KCdSb (space group #194) / DFT-r2SCAN / calculated density 4.37 g/cc / E_hull (compound itself excluded from the hull) 9 meV per atom / cohesive energy per atom 2.01 eV/atom
chalcopyrite LiGaTe2 / r2SCAN+rVV10 / calculated density 4.67 g/cc / E_hull (compound itself excluded from the hull) -20 meV per atom / cohesive energy per atom 3.13 eV/atom
RhH2 (space group #225) / DFT-r2SCAN / calculated density 8.60 g/cc / cohesive energy per atom 3.37 eV/atom / electronic DOS g(EF) 0.24 per eV per atom
BaCaHg (space group #107) / DFT-PBEsol / calculated density 5.84 g/cc / electronic DOS g(EF) 0.90 per eV per atom
Cs4LuSc3O8 (space group #194) / DFT-r2SCAN / calculated density 6.09 g/cc / E_hull (compound itself excluded from the hull) 96 meV per atom / cohesive energy per atom 5.43 eV/atom
Hg2SO4 (space group P2/c) / r2SCAN+D4 / calculated density 7.10 g/cc / E_hull (compound itself excluded from the hull) -70 meV per atom
alpha-YSF (space group P4/nmm) / DFT-r2SCAN / calculated density 4.78 g/cc / E_hull (compound itself excluded from the hull) -17 meV per atom / cohesive energy per atom 6.00 eV/atom; vs expt.: density 4.79 g/cm³ (tetragonal PbFCl type, X-ray density)
Cs2BaF4 (space group #139) / r2SCAN+rVV10 / calculated density 4.28 g/cc / E_hull (compound itself excluded from the hull) 97 meV per atom / cohesive energy per atom 4.43 eV/atom